{"formula": "AgSbTe", "sg": "C2/m, #12", "xc": "r2SCAN+rVV10", "absorptive part of the interband relative permittivity at 3 eV": 14, "absorptive part of the interband relative permittivity at 5 eV": 5.2}
{"formula": "Mg-Ru-Al compound Mg2RuAl3", "sg": "P63/mmc, #194", "xc": "r2SCAN", "absorptive part of the interband relative permittivity at 0.5 eV": 52, "absorptive part of the interband relative permittivity at 0.75 eV": 40, "absorptive part of the interband relative permittivity at 1 eV": 35, "absorptive part of the interband relative permittivity at 1.25 eV": 26, "absorptive part of the interband relative permittivity at 1.5 eV": 21, "absorptive part of the interband relative permittivity at 2 eV": 20}
{"formula": "LaScCu2Si2", "sg": "P-3m1", "xc": "r2SCAN", "absorptive part of the interband relative permittivity at 0.5 eV": 32, "absorptive part of the interband relative permittivity at 0.75 eV": 26, "absorptive part of the interband relative permittivity at 1 eV": 23, "absorptive part of the interband relative permittivity at 1.25 eV": 18, "absorptive part of the interband relative permittivity at 1.5 eV": 17, "absorptive part of the interband relative permittivity at 2 eV": 17}
{"formula": "MgRh6SiP3", "sg": "P-6m2, #187", "xc": "r2SCAN", "absorptive part of the interband relative permittivity at 0.5 eV": 48, "absorptive part of the interband relative permittivity at 0.75 eV": 39, "absorptive part of the interband relative permittivity at 1 eV": 30, "absorptive part of the interband relative permittivity at 1.25 eV": 25, "absorptive part of the interband relative permittivity at 1.5 eV": 19, "absorptive part of the interband relative permittivity at 2 eV": 19}
{"formula": "ScNiRuIn", "sg": "Pmmm", "xc": "r2SCAN", "absorptive part of the interband relative permittivity at 3 eV": 12, "absorptive part of the interband relative permittivity at 5 eV": 9.8}
{"formula": "iridium palladium boride (IrPd3B2)", "sg": "C2/m, #12", "xc": "r2SCAN", "absorptive part of the interband relative permittivity at 3 eV": 12, "absorptive part of the interband relative permittivity at 5 eV": 7.7}
{"formula": "copper tantalum telluride (CuTa2Te4)", "sg": "Pm, #6", "xc": "r2SCAN", "absorptive part of the interband relative permittivity at 3 eV": 10, "absorptive part of the interband relative permittivity at 5 eV": 12}
{"formula": "molybdenum palladium platinum nitride (Mo3PdPtN)", "sg": "P213, #198", "xc": "r2SCAN", "absorptive part of the interband relative permittivity at 0.5 eV": 135, "absorptive part of the interband relative permittivity at 0.75 eV": 75, "absorptive part of the interband relative permittivity at 1 eV": 69, "absorptive part of the interband relative permittivity at 1.25 eV": 52, "absorptive part of the interband relative permittivity at 1.5 eV": 51, "absorptive part of the interband relative permittivity at 2 eV": 43}
{"formula": "Rh-Au-Al compound RhAuAl2", "sg": "Cm, #8", "xc": "r2SCAN", "absorptive part of the interband relative permittivity at 0.5 eV": 28, "absorptive part of the interband relative permittivity at 0.75 eV": 28, "absorptive part of the interband relative permittivity at 1 eV": 22, "absorptive part of the interband relative permittivity at 1.25 eV": 21, "absorptive part of the interband relative permittivity at 1.5 eV": 21, "absorptive part of the interband relative permittivity at 2 eV": 20}
{"formula": "Y-In-Al compound YIn2Al", "sg": "P4/mmm, #123", "xc": "r2SCAN", "absorptive part of the interband relative permittivity at 3 eV": 12, "absorptive part of the interband relative permittivity at 5 eV": 8.2}
{"formula": "strontium titanium iridium oxide (Sr2TiIrO6)", "sg": "Fm-3m, #225", "xc": "r2SCAN", "absorptive part of the interband relative permittivity at 3 eV": 7.2, "absorptive part of the interband relative permittivity at 5 eV": 5.4}
{"formula": "La-Pd-Ga compound LaPdGa3", "sg": "I4mm, #107", "xc": "r2SCAN", "absorptive part of the interband relative permittivity at 0.5 eV": 49, "absorptive part of the interband relative permittivity at 0.75 eV": 51, "absorptive part of the interband relative permittivity at 1 eV": 35, "absorptive part of the interband relative permittivity at 1.25 eV": 36, "absorptive part of the interband relative permittivity at 1.5 eV": 33, "absorptive part of the interband relative permittivity at 2 eV": 18}